DFT results

Compound; Method; Remark; Upper bound on log10(k∞/s⁻¹) at 200 °C; Upper bound on log10(k∞/s⁻¹) at 300 °C; Upper bound on log10(k∞/s⁻¹) at 400 °C
the gas-phase reaction GeMe(OMe)3 → Ge(OMe)3 + Me; a collision-limit estimate on ωB97M(2)//PBE0-D3(BJ); not checked against measurements; -19.9; -13.3; -8.6